First-principles data

wurtzite gallium nitride (space group P6₃mc), iron-on-gallium substitution neighboring a scandium-on-gallium substitution (Fe_Ga–Sc_Ga), charge 0, spin 5/2, about C1 symmetry, nucleus: Fe with 4 N at 1.94 to 1.97 Å, part of the defect and with the most spin
functional: HSE06
remark: transition-metal guests' couplings missed their lab check; the orbital term is left out, and may be large
⁵⁷Fe isotropic HFC constant: -15.3 MHz
iron-57 axial hyperfine constant (A∥ − A_iso)/2: 0.08 MHz